Computed values

DFT-r2SCAN gives a (0001) slab of Ta-Ni compound TaNi₃ [R3̄m] (6.4 Å thick film) an electron work function of 4.97 eV.

DFT-PBEsol predicts that a (101̄1) slab of Pt-Cu-In compound Pt₂CuIn₄ [R3̄m] (3.7 Å thick film) has an electron work function of 4.03 eV.

DFT-r2SCAN predicts that a (10-10) film of CrGe (about 12 Å thick, with Sn for the outermost Ge) (remark: doubtful) has an electron work function of 4.25 eV.

DFT (LDA) predicts that the (110) surface of VPd3Cu2 [P4/mmm] (11.6 Å film) has an electron work function of 4.94 eV.

DFT-PBEsol predicts that a (001) slab of Fe₆AlSi₅ (iron aluminum silicide) [Immm] (17.5 Å thick film) has an electron work function of 5.04 eV.

DFT (LDA) gives a (001) slab of V-Mo compound VMo₄ [C2/m] (10.7 Å thick film) an electron work function of 4.15 eV.

DFT-HSE06 predicts that the (100) surface of Pt5Cu [C2/m] (17.4 Å film) has an electron work function of 5.84 eV.

DFT-HSE06 predicts that a (101̄1) slab of BaSi₂ (barium silicide) [P6/mmm] (17.3 Å thick film) has an electron work function of 3.07 eV.